At the G0W0@ωB97X-D3(BJ)//ωB97X-D3(BJ) level, gaseous Sb(NEtMe)2(OH) (name: bis(ethylmethylamido)(hydroxo)antimony) (remark: not checked against measurements) shows a binding energy of occupied level 2, counted from the highest, with levels of like energy grouped of 8.5 eV, a binding energy of occupied level 3, counted from the highest, with levels of like energy grouped of 10.2 eV, a binding energy of occupied level 4, counted from the highest, with levels of like energy grouped of 10.9 eV, a binding energy of occupied level 5, counted from the highest, with levels of like energy grouped of 11.6 eV, a binding energy of occupied level 6, counted from the highest, with levels of like energy grouped of 11.9 eV and a binding energy of occupied level 7, counted from the highest, with levels of like energy grouped of 12.4 eV.

According to G0W0@ωB97X-D3(BJ)//ωB97X-D3(BJ), gaseous Sn(SiCl3)Cl3 (name: trichloro(trichlorosilyl)tin) (remark: not checked against measurements) has a binding energy of occupied level 2, counted from the highest, with levels of like energy grouped of 12.0 eV, a binding energy of occupied level 3, counted from the highest, with levels of like energy grouped of 12.4 eV, a binding energy of occupied level 4, counted from the highest, with levels of like energy grouped of 12.5 eV, a binding energy of occupied level 5, counted from the highest, with levels of like energy grouped of 12.9 eV, a binding energy of occupied level 6, counted from the highest, with levels of like energy grouped of 12.9 eV and a binding energy of occupied level 7, counted from the highest, with levels of like energy grouped of 13.5 eV.

At the G0W0@ωB97X-D3(BJ)//ωB97X-D3(BJ) level, gaseous ZnEt2(NMe3) (name: diethyl(trimethylamine)zinc) (remark: not checked against measurements) shows a binding energy of occupied level 2, counted from the highest, with levels of like energy grouped of 8.8 eV, a binding energy of occupied level 3, counted from the highest, with levels of like energy grouped of 10.8 eV, a binding energy of occupied level 4, counted from the highest, with levels of like energy grouped of 11.5 eV, a binding energy of occupied level 5, counted from the highest, with levels of like energy grouped of 11.7 eV, a binding energy of occupied level 6, counted from the highest, with levels of like energy grouped of 11.9 eV and a binding energy of occupied level 7, counted from the highest, with levels of like energy grouped of 12.0 eV.

According to G0W0@ωB97X-D3(BJ)//ωB97X-D3(BJ), gaseous Be(OH)2 (name: dihydroxoberyllium) (remark: not checked against measurements) has a binding energy of occupied level 2, counted from the highest, with levels of like energy grouped of 13.0 eV, a binding energy of occupied level 3, counted from the highest, with levels of like energy grouped of 17.6 eV and a binding energy of occupied level 4, counted from the highest, with levels of like energy grouped of 30.9 eV.

According to G0W0@ωB97X-D3(BJ)//ωB97X-D3(BJ), gaseous CdS (name: cadmium monosulfide) (remark: not checked against measurements) has a binding energy of occupied level 2, counted from the highest, with levels of like energy grouped of 10.3 eV, a binding energy of occupied level 3, counted from the highest, with levels of like energy grouped of 18.0 eV, a binding energy of occupied level 4, counted from the highest, with levels of like energy grouped of 19.1 eV and a binding energy of occupied level 5, counted from the highest, with levels of like energy grouped of 20.3 eV.

At the G0W0@ωB97X-D3(BJ)//ωB97X-D3(BJ) level, gaseous Sb(OMe)3 (name: trimethoxoantimony) (remark: not checked against measurements) shows a binding energy of occupied level 2, counted from the highest, with levels of like energy grouped of 10.3 eV, a binding energy of occupied level 3, counted from the highest, with levels of like energy grouped of 10.6 eV, a binding energy of occupied level 4, counted from the highest, with levels of like energy grouped of 10.9 eV, a binding energy of occupied level 5, counted from the highest, with levels of like energy grouped of 11.2 eV, a binding energy of occupied level 6, counted from the highest, with levels of like energy grouped of 11.7 eV and a binding energy of occupied level 7, counted from the highest, with levels of like energy grouped of 12.8 eV.

According to G0W0@ωB97X-D3(BJ)//ωB97X-D3(BJ), gaseous GaCl2(NEt2) (name: dichloro(diethylamido)gallium) (remark: not checked against measurements) has a binding energy of occupied level 2, counted from the highest, with levels of like energy grouped of 11.6 eV, a binding energy of occupied level 3, counted from the highest, with levels of like energy grouped of 11.7 eV, a binding energy of occupied level 4, counted from the highest, with levels of like energy grouped of 12.2 eV, a binding energy of occupied level 5, counted from the highest, with levels of like energy grouped of 12.3 eV, a binding energy of occupied level 6, counted from the highest, with levels of like energy grouped of 12.7 eV and a binding energy of occupied level 7, counted from the highest, with levels of like energy grouped of 12.9 eV.

According to G0W0@ωB97X-D3(BJ)//ωB97X-D3(BJ), gaseous In(NMe2) (name: (dimethylamido)indium) (remark: not checked against measurements) has a binding energy of occupied level 2, counted from the highest, with levels of like energy grouped of 8.5 eV, a binding energy of occupied level 3, counted from the highest, with levels of like energy grouped of 12.0 eV, a binding energy of occupied level 4, counted from the highest, with levels of like energy grouped of 12.7 eV, a binding energy of occupied level 5, counted from the highest, with levels of like energy grouped of 13.5 eV, a binding energy of occupied level 6, counted from the highest, with levels of like energy grouped of 14.6 eV and a binding energy of occupied level 7, counted from the highest, with levels of like energy grouped of 15.0 eV.